Calculated properties

PBE predicts that a gallium atom occupying a lithium lattice site in LiIn2 (P-3m1) (11.1% Ga substitution) has a cell length a of 3.375 angstrom, a lattice constant c of 7.144 angstrom, an average distance from the dopant site to its 12 nearest neighbors of 3.170 angstrom and a change in average atomic volume of 0.810 %.
PBE+U gives neutral oxygen at an interstitial site in W3Mo2N5 (P-6m2) (calculated in a cell of 40 atoms) an average DOS within approximately ±0.4 eV of the Fermi level of 0.439 states/eV per atom.
PBEsol predicts that an antimony atom occupying a germanium lattice site (site 2 of 3) in Ge7Si (R3) (14.3% Sb substitution) has an average DOS within approximately ±0.4 eV of the Fermi level of 0.321 states/eV per atom.
HSE06 gives an atomically thin sheet of BiSbSeTe2 (R3m) (2L) (remark: doubtful) a conduction band minimum below the vacuum level of 4.54 eV.